Simulation summary

crystal	symmetry	functional	remark	result
SbBPAs	Pmm2, orthorhombic	rev-vdW-DF2	-	average DOS within approximately ±0.2 eV of the Fermi level 0.216 states/eV per atom; avg. Fermi velocity v_F 7.594 10⁵ m/s
Nb6SnBi	Pm-3, cubic	r²SCAN	without LO-TO splitting	highest Γ-point phonon frequency 199 cm⁻¹